DFT results

monoclinic TiPt4Pd3Si8 (space group Pm), V_Si^× center (site 7 of 8), 32-atom cell by DFT-r2SCAN → mean outward displacement of first-shell atoms from the defect site -0.005 angstrom, largest displacement magnitude among host-lattice atoms 0.102 angstrom
monoclinic MnCoNi6 (space group C2/m), V_Ni^× center (next to 1 Co, 3 Mn and 8 Ni), 32-atom cell by DFT-r2SCAN → mean outward displacement of first-shell atoms from the defect site -0.018 angstrom, largest displacement magnitude among host-lattice atoms 0.124 angstrom
orthorhombic Sr2Rh4BiSb3 (space group C222), V_Sb^× center (5-fold site), 30-atom cell by DFT-r2SCAN → mean outward displacement of first-shell atoms from the defect site 0.232 angstrom, largest displacement magnitude among host-lattice atoms 0.263 angstrom
cubic Cs2RbGaF6 (space group Fm-3m), V_Rb^× center, 40-atom cell by DFT-r2SCAN → mean outward displacement of first-shell atoms from the defect site 0.011 angstrom, largest displacement magnitude among host-lattice atoms 0.347 angstrom
rhombohedral CdZn3SnO6 (space group R3m), V_O^× center (next to 1 Zn), 33-atom cell by DFT-r2SCAN → mean outward displacement of first-shell atoms from the defect site 0.012 angstrom, largest displacement magnitude among host-lattice atoms 0.812 angstrom
hexagonal V2WB6 (space group P6/mmm), Vac_B^× center, 27-atom cell by DFT-r2SCAN → mean outward displacement of first-shell atoms from the defect site -0.033 angstrom, largest displacement magnitude among host-lattice atoms 0.050 angstrom
trigonal SnGe12Si3 (space group P3m1), V_Si^× center (site 3 of 3), 64-atom cell by DFT-r2SCAN → mean outward displacement of first-shell atoms from the defect site -0.534 angstrom, largest displacement magnitude among host-lattice atoms 1.937 angstrom
triclinic Sn3PtS4Se4 (space group P1), V_Se^× center (site 1 of 4), 24-atom cell by r2SCAN+D3(BJ) → mean outward displacement of first-shell atoms from the defect site 0.019 angstrom, largest displacement magnitude among host-lattice atoms 0.651 angstrom
Sc3Rh4Cu (space group R-3m), neutral Sc-on-Rh antisite (14-fold site), 32-atom cell by DFT-r2SCAN → mean outward displacement of first-shell atoms from the defect site 0.035 angstrom, largest displacement magnitude among host-lattice atoms 0.172 angstrom
rhombohedral Ga8P7As (space group R3), V_P^× center (site 1 of 3), 32-atom cell by DFT-r2SCAN → mean outward displacement of first-shell atoms from the defect site -0.092 angstrom, largest displacement magnitude among host-lattice atoms 0.663 angstrom
tetragonal GaAl4Sb5 (space group I-4), Ga_Al^× center, 30-atom cell by DFT-PBEsol → mean outward displacement of first-shell atoms from the defect site -0.015 angstrom, largest displacement magnitude among host-lattice atoms 0.015 angstrom
tetragonal Ni3Cu4 (space group I4/mmm), V_Cu^× center (site 2 of 2), 35-atom cell by DFT-r2SCAN → mean outward displacement of first-shell atoms from the defect site -0.032 angstrom, largest displacement magnitude among host-lattice atoms 0.040 angstrom
tetragonal Mg3BN3 (space group P4/mmm), V_Mg^× center (4-fold site), 56-atom cell by DFT-r2SCAN → mean outward displacement of first-shell atoms from the defect site 0.090 angstrom, largest displacement magnitude among host-lattice atoms 0.130 angstrom
Mg2Ni3B (space group R-3m), neutral Mg vacancy, 24-atom cell by DFT-r2SCAN → mean outward displacement of first-shell atoms from the defect site -0.012 angstrom, largest displacement magnitude among host-lattice atoms 0.362 angstrom
monoclinic Zn2Si3O8 (space group C2/m), Si_Zn^× center, 26-atom cell by DFT-PBEsol → mean outward displacement of first-shell atoms from the defect site -0.087 angstrom, largest displacement magnitude among host-lattice atoms 0.734 angstrom
triclinic Pb2Sn2S3Te (space group P-1), S_Pb^× center, 32-atom cell by DFT-r2SCAN → mean outward displacement of first-shell atoms from the defect site 0.055 angstrom, largest displacement magnitude among host-lattice atoms 0.564 angstrom